DFT results

With r²SCAN and r²SCAN+rVV10, we obtain for Ag3InGa2Se6 [I-4] a highest polar longitudinal optical phonon frequency of 260 cm^-1. Calculations on Hf7TiO16 [P-1] with DFT (r2SCAN) yield a highest polar longitudinal optical phonon frequency of 809 cm^-1. With r²SCAN+U and HSE06, we obtain for Rb3FeO3 [C2/m] a highest polar longitudinal optical phonon frequency of 645 cm^-1. With r²SCAN and r²SCAN+rVV10, we obtain for AuCN [P6mm] a highest polar longitudinal optical phonon frequency of 2290 cm^-1. Calculations on Ag2SiS3 [C2/c] with DFT (r2SCAN) yield a highest polar longitudinal optical phonon frequency of 569 cm^-1. With DFT (r2SCAN), we obtain for Ca6PtO8 [Fm-3m] a highest polar longitudinal optical phonon frequency of 582 cm^-1. With DFT (r2SCAN), we obtain for strontium monoaluminate (SrAl2O4) [P21] a highest polar longitudinal optical phonon frequency of 938 cm^-1. With DFT (r2SCAN), we obtain for NaNbO2 [P63/mmc] a highest polar longitudinal optical phonon frequency of 704 cm^-1. With r²SCAN and PBEsol+U, we obtain for Sr3Cu2Fe2O5S2 [I4/mmm] a highest polar longitudinal optical phonon frequency of 750 cm^-1. With r²SCAN+U and HSE06, we obtain for FeAlCrO4 [C2/c] a highest polar longitudinal optical phonon frequency of 766 cm^-1. Calculations on Ga4B6O15 [R3] with DFT (r2SCAN) yield a highest polar longitudinal optical phonon frequency of 1462 cm^-1. Calculations on cadmium indium selenide (CdIn2Se4) [I-42m] with r²SCAN and r²SCAN+rVV10 yield a highest polar longitudinal optical phonon frequency of 237 cm^-1. Calculations on La2CuFeO6 [R-3] with r²SCAN+U and HSE06 yield a highest polar longitudinal optical phonon frequency of 637 cm^-1. With DFT (r2SCAN), we obtain for SrAgInF6 [P42nm] (remark: has imaginary modes) a highest polar longitudinal optical phonon frequency of 512 cm^-1. Calculations on La2ZnRhO6 [P21/c] with PBEsol+U yield a highest polar longitudinal optical phonon frequency of 628 cm^-1. With r²SCAN+U and HSE06, we obtain for MgV4O8 [C2] a highest polar longitudinal optical phonon frequency of 756 cm^-1. With r²SCAN and HSE06, we obtain for Ag3Hf2F14 [P-1] a highest polar longitudinal optical phonon frequency of 639 cm^-1. Calculations on BiNbF10 [P-1] with r²SCAN and r²SCAN+rVV10 yield a highest polar longitudinal optical phonon frequency of 771 cm^-1. With r²SCAN and r²SCAN+rVV10, we obtain for ordered Mg0.4Cd0.2Zn0.4Se [Imm2] a highest polar longitudinal optical phonon frequency of 327 cm^-1. With r²SCAN and r²SCAN+rVV10, we obtain for LaGaSe2 [Cm] a highest polar longitudinal optical phonon frequency of 241 cm^-1. Calculations on TiPtSi [F-43m] with DFT (r2SCAN) yield a highest polar longitudinal optical phonon frequency of 295 cm^-1. With DFT (r2SCAN), we obtain for Ca2HoTaO6 [P21/c] a highest polar longitudinal optical phonon frequency of 718 cm^-1. Calculations on BaAg2SnSe2S2 [C2] with r²SCAN and r²SCAN+rVV10 yield a highest polar longitudinal optical phonon frequency of 361 cm^-1. With r²SCAN+U and HSE06, we obtain for CaLa3Co2O8 [Cm] a highest polar longitudinal optical phonon frequency of 711 cm^-1.